Calculated properties

## BN, Hf migration by the interstitial mechanism, zinc-blende, charge +4
RPA+ on r2SCAN's orbitals results
remark: this method missed its lab check
migration energy for three-dimensional diffusion: 4.25 eV

## sinoite (disilicon dinitride oxide), vacancy-H pair (V_O–H_i)
HSE06 hybrid DFT results
remark: the atom fills the vacancy
E(+/-) - E_VBM: 3.75 eV
E_CBM - E(+/-): 2.85 eV

## ordered CuIn0.75Al0.25Se2(01-5) surface (space group P1), 2 Se termination above Cu4In3AlSe6, from the bulk band edges
r2SCAN meta-GGA results
valence band maximum below the vacuum level: 5.09 eV

## ordered Hf0.5Zr0.5O2 (space group Pc), F-Y pair (FO–YHf), chemically ordered alloy
r2SCAN meta-GGA results
E(+/0) - E_VBM: -0.17 eV
E(0/2-) - E_VBM: 4.53 eV

## I-copper tungsten sulfide (space group I-42m), S self-interstitial (S_i)
r2SCAN+rVV10 with HSE06 band edges results
ZPL (e⁻ capture at q = +1): 1.85 eV
Franck–Condon relaxation energy on electron trapping by the +1 charge state: 0.06 eV
E_em (radiative e⁻ capture, initial charge +1): 1.79 eV
spectral width of the emission at room temperature (e⁻ capture, initial q = +1): 0.13 eV

## La3AsO3 (space group C2/m), (100) surface, ending in O over La, from the bulk band edges
r2SCAN meta-GGA results
valence band maximum below the vacuum level: 2.73 eV

## Pd2YGe2(103) surface (space group I4/mmm), Pd termination above Ge
r2SCAN meta-GGA results
isotropic part of the surface stress tensor (positive for tension): 1.5 N/m

## MgCuAs (space group P4/nmm), interstitial Cu
r2SCAN with HSE06 band edges results
E(+/0) - E_VBM: 0.22 eV
E_CBM - E(+/0): 0.01 eV

## ordered Mg0.5Cd0.5Te (space group Pmc2_1), Mg-on-Cd antisite defect (MgCd), at the defect's most favorable μ limit
r2SCAN+rVV10 with HSE06 band edges results
E_form (E_F at midgap): -0.02 eV

## wurtzite GaN (space group P63mc), Hf on Ga's site, in the growth that favours it most
r2SCAN with HSE06 band edges results
remark: further charges may be stable
E_form (E_F at midgap): 0.35 eV

## Ti6N(10-10) surface (space group P-31m), 2 Ti termination above Ti2N
r2SCAN meta-GGA results
work function: 3.27 eV

## Zn3Te2Se (space group Cc), (010) surface, ending in Zn over 2 Te, from the bulk band edges
r2SCAN+rVV10 results
E_vac − E_CBM: 3.75 eV

## BaMgMnF7 (space group P21/c), (10-3) surface, ending in half a plane of BaMgMnF7 over BaMgMnF7 and BaMgMnF7, from the bulk band edges
r2SCAN+U results
valence band maximum below the vacuum level: 7.23 eV

## RuBa2O2Se2(001) surface (space group C2/m), BaSe termination above O, from the bulk band edges
r2SCAN meta-GGA results
valence band maximum below the vacuum level: 3.50 eV

## Zr4Pd2O (space group Fd-3m), neutral Pd vacancy, Pd-rich
r2SCAN meta-GGA results
energy of formation: 2.20 eV

## ordered Hf0.875Zr0.125O2 (space group P1), Cr-for-Hf substitution (CrHf), crystallographic site 1a located at 0.53, 0.03, 0.56
HSE06 hybrid DFT results
E(-/2-) - E_VBM: 4.24 eV
E_CBM - E(-/2-): 1.67 eV

## aluminum nitride (AlN), Si-for-Al substitution (SiAl)
HSE06 hybrid DFT results
remark: shallow levels aren't counted
q_max (most positive stable charge): 1 e
lowest stable charge state: -1 e

## CdZnSe2 (space group Pmn21), interstitial Se
r2SCAN+rVV10 with HSE06 band edges results
ZPL (e⁻ capture at q = +1): 1.60 eV
Franck–Condon relaxation energy on electron trapping by the +1 charge state: 0.23 eV
mean phonon energy of the q → q − 1 electron-capture transition with q = +1: 22 meV
lower bound on the Huang–Rhys factor S for electron capture in charge state +1: 10.4
classical CC-diagram barrier to nonradiative electron trapping by a defect of charge +1: 2.03 eV
E_em (radiative e⁻ capture, initial charge +1): 1.37 eV

## WS1.778Se0.222 (space group P63/mmc), random alloy
r2SCAN+rVV10 results
average W–S bond length: 2.41 Å
average W–Se bond length: 2.53 Å

## U3CdNa4N8 (space group R-3m), vacancy on the N sublattice (VN), Wyck. 18h, x/a = 0.15, y/b = 0.85, z/c = 0.1
r2SCAN with HSE06 band edges results
unpaired-spin count for q = +3: 0.00
unpaired-spin count for q = +2: 1
unpaired-spin count for q = +1: 0.00
unpaired-spin count for q = 0: 1

## iron diboride (FeB2) (space group Pnma), (010) face, B termination above Fe, from the bulk band edges
HSE06 hybrid DFT results
valence band maximum below the vacuum level: 6.08 eV

## Ac3Si2S8I (space group C2/c), S-on-Si antisite defect (SSi)
r2SCAN+rVV10 with HSE06 band edges results
remark: further charges may be stable
E(-/2-) - E_VBM: 1.95 eV
E_CBM - E(-/2-): 2.06 eV
E(2-/4-) - E_VBM: 2.51 eV
E_CBM - E(2-/4-): 1.50 eV

## VTa9O25 (space group I-4), Si-for-vanadium substitution (Si_V)
r2SCAN with HSE06 band edges results
remark: further charges may be stable
spectral width of the emission at room temperature (e⁻ capture, initial q = 0): 0.76 eV

## barium peroxide (BaO2) (space group C2/c), N-for-O substitution (NO)
r2SCAN with HSE06 band edges results
zero-phonon line (ZPL) for hole capture at q = -1: 2.86 eV
d_FC (hole capture, initial charge state -1): 1.35 eV
mean phonon energy ħω for hole capture at q = -1: 75 meV
lower bound on the HR factor for hole capture at charge -1: 17.9
classical barrier height E_b for nonradiative h⁺ capture at q = -1: 0.42 eV
luminescence band maximum for radiative capture of a hole by the defect with charge -1: 1.51 eV

## Zr3La4O12 (space group P1), Al-for-Zr substitution (AlZr), at (0.72, 0.41, 0.88) on Wyckoff site 1a, growth optimized to form this defect
r2SCAN with HSE06 band edges results
E_form (E_F at midgap): 1.16 eV

## GaBiTeO6 (space group P312), vacancy on the Ga sublattice (VGa)
r2SCAN with HSE06 band edges results
remark: further charges may be stable
E(+/0) - E_VBM: 0.21 eV
E_CBM - E(+/0): 3.37 eV
E(0/2-) - E_VBM: 0.58 eV
E_CBM - E(0/2-): 3.00 eV
E(2-/3-) - E_VBM: 0.60 eV
E_CBM - E(2-/3-): 2.98 eV

## CoFe3(110) surface (space group Cmcm), 2 Fe termination above FeCo
r2SCAN meta-GGA results
local magnetic moment of the topmost Fe atoms: 3.04 Bohr magnetons
local magnetic moment of the topmost Co atoms: 1.94 Bohr magnetons

## InPt4Tb(111) surface (space group F-43m), a half layer of In termination above Pt
r2SCAN meta-GGA results
work function: 4.15 eV

## moganite (silica), Li interstitial (Li_i), at the defect's most favorable μ limit
r2SCAN with HSE06 band edges results
remark: further charges may be stable
E_form (E_F at midgap): -0.47 eV

## ordered ZnTe0.75Se0.25 (space group P-43m), vacancy on the Se sublattice (VSe), at the defect's most favorable μ limit
r2SCAN+rVV10 with HSE06 band edges results
E_form (E_F at midgap): 2.32 eV

## BeZnTe2(101) surface (space group I-42d), a half layer of Te termination above Zn, from the bulk band edges
HSE06 hybrid DFT results
valence band maximum below the vacuum level: 6.14 eV

## AlZnBa6(101) surface (space group I4/mmm), Ba termination above Ba and Zn
r2SCAN meta-GGA results
work function: 2.29 eV